Simulation summary

Formula & System & Method & Remark & Smallest of the three pseudocubic lattice parameters [Å] & Intermediate-length cell edge in the pseudocubic setting [Å] & Longest pseudocubic axis [Å] \\
\hline
tetragonal (P42/nmc) Hf0.5Zr0.5O2 with Mg on 3.12% of the cation sites and compensating vacancies on 1.56% of the O sites & clamped to the polar phase's (111) plane at +3% biaxial strain, in its own lowest orientation, one quasi-random Zr16Hf15MgO63 cell & DFT (PBEsol) & not checked against measurements; the tetragonal cell is distorted, and is tetragonal only on average & 5.096 & 5.113 & 5.225 \\
tetragonal (P42/nmc) HfO2 with Ce on 6.25% of the cation sites & clamped to the polar phase's (001) plane at 0% biaxial strain, in its own lowest orientation, one quasi-random Hf30Ce2O64 cell & r2SCAN+rVV10 & not checked against measurements & 5.046 & 5.071 & 5.252 \\
m-phase ZrO$_2$ (P21/c) containing lanthanum at 6.25% and tantalum at 6.25% of all cations & lattice-matched to the polar phase's (001) plane under 0% biaxial strain, own minimum-energy orientation, cation disorder from a single Zr$_{28}$La$_2$Ta$_2$O$_{64}$ SQS & DFT (LDA) & not checked against measurements & 5.052 & 5.230 & 5.247 \\
polar orthorhombic (Pca21) Hf0.5Zr0.5O2 with Sc on 6.25% of the cation sites and compensating vacancies on 1.56% of the O sites & clamped to the polar phase's (001) plane at -3% biaxial strain, in its own lowest orientation, one quasi-random Hf15Zr15Sc2O63 cell & DFT (LDA) & not checked against measurements & 4.846 & 5.031 & 5.252 \\
monoclinic (P21/c) HfO2 with Ce on 9.38% of the cation sites & stress-free, one quasi-random Hf29Ce3O64 cell & DFT (r2SCAN) & - & 5.165 & 5.206 & 5.346 \\
t-phase (P42/nmc) Hf$_{0.5}$Zr$_{0.5}$O$_2$ with La and Ce dopants on 6.25% and 3.12% of the cation sites and compensating vacancies on 1.56% of the O sublattice & cell and ions relaxed to zero stress, single Zr$_{15}$Hf$_{14}$La$_2$CeO$_{63}$ SQS cell & DFT (r2SCAN) & not checked against measurements & 5.129 & 5.142 & 5.217 \\
tetragonal (P42/nmc) ZrO$_2$ co-doped with 3.12 at.% La and 3.12 at.% Ta (cation basis) & cell and ions relaxed to zero stress, single Zr$_{30}$LaTaO$_{64}$ SQS cell & DFT (r2SCAN) & not checked against measurements & 5.106 & 5.111 & 5.257 \\
monoclinic (P21/c) Hf0.5Zr0.5O2 with Sr on 6.25% of the cation sites and compensating vacancies on 3.12% of the O sites & clamped to the polar phase's (111) plane at 0% biaxial strain, in its own lowest orientation, one quasi-random Hf15Zr15Sr2O62 cell & DFT (PBEsol) & not checked against measurements; the monoclinic phase is strongly distorted & 5.107 & 5.176 & 5.414 \\
Hf$_{0.5}$Zr$_{0.5}$O$_2$ (polar orthorhombic Pca2₁) doped with Y on 6.25% of the cation sublattice and charge-balanced by vacancies on 1.56% of O sites & lattice-matched to the polar phase's (111) plane under +3% biaxial strain, own minimum-energy orientation, cation disorder from a single Hf$_{15}$Zr$_{15}$Y$_2$O$_{63}$ SQS & DFT (r2SCAN) & not checked against measurements & 5.139 & 5.148 & 5.341 \\
Y-doped antipolar orthorhombic Pbca ZrO$_2$ with 6.25% Y on the cation sites and 1.56% charge-compensating O vacancies on the O sites & cell and ions relaxed to zero stress, single Zr$_{30}$Y$_2$O$_{63}$ SQS cell & DFT (PBEsol) & - & 5.039 & 5.100 & 5.258 \\
m-phase Hf$_{0.5}$Zr$_{0.5}$O$_2$ (P21/c) containing gadolinium at 12.5% and tantalum at 12.5% of all cations & cell and ions relaxed to zero stress, single Hf$_{12}$Zr$_{12}$Gd$_4$Ta$_4$O$_{64}$ SQS cell & DFT (r2SCAN) & not checked against measurements & 5.155 & 5.239 & 5.327 \\
P42/nmc tetragonal Hf$_{0.5}$Zr$_{0.5}$O$_2$, Ca on 3.12% of cation sites, compensating O vacancies on 1.56% of O sites & lattice-matched to the polar phase's (111) plane under +1% biaxial strain, own minimum-energy orientation, cation disorder from a single Zr$_{16}$Hf$_{15}$CaO$_{63}$ SQS & r2SCAN+rVV10 & not checked against measurements & 5.084 & 5.084 & 5.205 \\
non-polar orthorhombic (Pbcn) HfO2 with Sn on 25% of the cation sites & stress-free, one quasi-random Hf24Sn8O64 cell & DFT (r2SCAN) & not checked against measurements & 4.879 & 5.218 & 5.732 \\
P42/nmc tetragonal ZrO$_2$, Co on 3.12% of cation sites, compensating O vacancies on 1.56% of O sites & cell and ions relaxed to zero stress, single Zr$_{31}$CoO$_{63}$ SQS cell & DFT (LDA) & not checked against measurements & 5.030 & 5.030 & 5.098 \\
P42/nmc tetragonal ZrO$_2$, Ni on 6.25% of cation sites, compensating O vacancies on 3.12% of O sites & cell and ions relaxed to zero stress, single Zr$_{30}$Ni$_2$O$_{62}$ SQS cell & DFT (LDA) & not checked against measurements & 5.019 & 5.024 & 5.080 \\
t-Hf$_{0.5}$Zr$_{0.5}$O$_2$ (space group P42/nmc) with 6.25% W on the cation sublattice and 3.12% compensating cation vacancies per cation site & cell and ions relaxed to zero stress, single Zr$_{15}$Hf$_{14}$W$_2$O$_{64}$ SQS cell & DFT (LDA) & not checked against measurements; the tetragonal cell is distorted, and is tetragonal only on average & 5.023 & 5.032 & 5.144 \\
La-doped antipolar orthorhombic Pbca Hf$_{0.5}$Zr$_{0.5}$O$_2$ with 6.25% La on the cation sites and 1.56% charge-compensating O vacancies on the O sites & lattice-matched to the polar phase's (001) plane under +2% biaxial strain, own minimum-energy orientation, cation disorder from a single Hf$_{15}$Zr$_{15}$La$_2$O$_{63}$ SQS & DFT (PBEsol) & not checked against measurements & 4.961 & 5.161 & 5.377 \\
monoclinic (P21/c) ZrO2 with Sm on 18.8% of the cation sites and compensating vacancies on 4.69% of the O sites & stress-free, one quasi-random Zr26Sm6O61 cell & DFT (LDA) & not checked against measurements & 5.180 & 5.202 & 5.301 \\
antipolar orthorhombic (Pbca) Hf0.5Zr0.5O2 with Ge on 6.25% of the cation sites & clamped to the polar phase's (001) plane at +2% biaxial strain, in its own lowest orientation, one quasi-random Hf15Zr15Ge2O64 cell & DFT (r2SCAN) & not checked against measurements & 4.928 & 5.129 & 5.408 \\
m-phase HfO$_2$ (P21/c) containing lanthanum at 6.25% and niobium at 6.25% of all cations & lattice-matched to the polar phase's (001) plane under 0% biaxial strain, own minimum-energy orientation, cation disorder from a single Hf$_{28}$La$_2$Nb$_2$O$_{64}$ SQS & DFT (PBEsol) & not checked against measurements & 5.056 & 5.252 & 5.284 \\
P42/nmc tetragonal Hf$_{0.5}$Zr$_{0.5}$O$_2$, Ca on 6.25% of cation sites, compensating O vacancies on 3.12% of O sites & lattice-matched to the polar phase's (001) plane under +2% biaxial strain, own minimum-energy orientation, cation disorder from a single Hf$_{15}$Zr$_{15}$Ca$_2$O$_{62}$ SQS & DFT (PBEsol) & not checked against measurements; the tetragonal cell is distorted, and is tetragonal only on average & 5.033 & 5.140 & 5.354 \\
Pca2₁ HfO$_2$ & ε$_{xx}$ = ε$_{yy}$ = +1% referred to the polar phase's (001) plane, this phase's own lowest-energy orientation & DFT (r2SCAN) & not checked against measurements & 5.006 & 5.080 & 5.299 \\
ZrO$_2$ + 3.12 at.% Gd + 3.12 at.% Ta (cation basis), orthorhombic Pbca, antipolar & cell and ions relaxed to zero stress, single Zr$_{30}$GdTaO$_{64}$ SQS cell & DFT (PBEsol) & not checked against measurements & 5.028 & 5.078 & 5.252 \\
Al-doped antipolar orthorhombic Pbca Hf$_{0.5}$Zr$_{0.5}$O$_2$ with 6.25% Al on the cation sites and 1.56% charge-compensating O vacancies on the O sites & lattice-matched to the polar phase's (111) plane under +3% biaxial strain, own minimum-energy orientation, cation disorder from a single Hf$_{15}$Zr$_{15}$Al$_2$O$_{63}$ SQS & r2SCAN+rVV10 & not checked against measurements & 5.068 & 5.113 & 5.272 \\